HfZr4C2N3 (C2/m, #12)
functional: revTPSS
density of states within about 0.4 eV of the Fermi energy: 0.257 states/eV per atom

rock-salt HfC, neutral Hf_i center, calculated in a cell of 32 atoms
functional: GGA-PBE
density of states within about 0.4 eV of the Fermi energy: 0.223 states/eV per atom

Ti5SnN6 (C2/m), neutral Sn-on-Ti antisite (site 2 of 3), 24-atom cell
functional: GGA-PBE
density of states within about 0.4 eV of the Fermi energy: 0.462 states/eV per atom

Hf3Ge2 (P4/mbm, #127)
functional: GGA-PBEsol
density of states within about 0.4 eV of the Fermi energy: 0.625 states/eV per atom

WSiC2 (R3m), Al substituting for Si, 1 in 7
functional: r2SCAN+SOC
density of states within about 0.4 eV of the Fermi energy: 0.332 states/eV per atom

SrPd2Ge2 (I4/mmm, #139), La_Sr center, 1 of 5 replaced
functional: DFT-LDA
density of states within about 0.4 eV of the Fermi energy: 0.571 states/eV per atom

HfZrNb4C2N4 (C2/m)
functional: WC
density of states within about 0.4 eV of the Fermi energy: 0.372 states/eV per atom

RuPt (P4/mmm, #123), Ir_Ru center, biaxial ε∥ = -1.6% on (001), doping level 1/16
functional: r2SCAN meta-GGA
density of states within about 0.4 eV of the Fermi energy: 1.242 states/eV per atom

MoSi3C4 (P3m1, #156), neutral V_Si center (site 1 of 3), calculated in a cell of 32 atoms
functional: GFN1-xTB (tight binding)
density of states within about 0.4 eV of the Fermi energy: 0.487 states/eV per atom

TaSiC2 (R3m, #160)
functional: WC
density of states within about 0.4 eV of the Fermi energy: 0.344 states/eV per atom

La2H5 (I4_1/amd, #141), neutral V_H center (14-fold site), calculated in a cell of 28 atoms
functional: GGA-PBEsol
remark: doubtful: the average over energy may be far from the value at the Fermi level itself, and can even change the other way
density of states within about 0.4 eV of the Fermi energy: 0.197 states/eV per atom

NiCu3 (Cmmm), neutral Cu-on-Ni antisite, 32-atom cell
functional: GGA-PBEsol
density of states within about 0.4 eV of the Fermi energy: 0.503 states/eV per atom